Ca6Ir2Ag (Immm) by DFT-r2SCAN => interband ε2 (0.5 eV) 55, interband ε2 (0.75 eV) 39, interband ε2 (1 eV) 28, interband ε2 (1.25 eV) 22, interband ε2 (1.5 eV) 19, interband ε2 (2 eV) 13
TiPt3Cu2 (Cmmm) by DFT-r2SCAN => colour CIELAB (L*) 82, colour CIELAB (a*) -4, colour CIELAB (b*) -1, colour CIELAB (C*) 4